Computed values

Calculations on an ordered monolayer of the thiol C4H10S (R-SH → RS* + H*, R = butyl, H* on a surface anion) on bare tetragonal SrTiO3(001), SrO-ended (coverage 4.95 molecules nm⁻², 3 per surface cell) with r2SCAN+rVV10 on rev-vdW-DF2 geometries (remark: not checked against measurements; protons moved, so the layer isn't quite the equation's product) yield an average reaction energy per adsorbate (uncoated surface and gas as reference, negative = favourable) of -1.53 eV.